SrCaSbI (R3m) by PET-OMAD-S (machine-learned potential) (remark: without LO-TO splitting) -> highest-frequency Γ mode without LO–TO splitting 173 cm⁻¹
monoclinic Cd4Hg2S3TeSe2 (Cm), -3.6% isotropic strain within the (001) plane by SG4 (remark: without LO-TO splitting) -> highest-frequency Γ mode without LO–TO splitting 301 cm⁻¹